First-principles data

When Te segregated at the Σ5 (210)[001] symmetric tilt grain boundary in fcc Cu (on a Cu site at a distance of 1.1 Å from the grain boundary plane, 1 solute atom per 0.86 nm² of boundary) is calculated with r²SCAN (remark: this method missed its lab check), the segregation energy from substitutional solution in bulk copper (negative when the solute is bound) is -0.87 eV.